DFT results

Within PBEsol, Co2FeSi in Fm-3m (-1.2% uniaxial strain along [001]) is found to have a calculated energy band gap of 0.00 eV.
Within r²SCAN, YScAsTe in R3m is found to have a calculated energy band gap of 0.00 eV.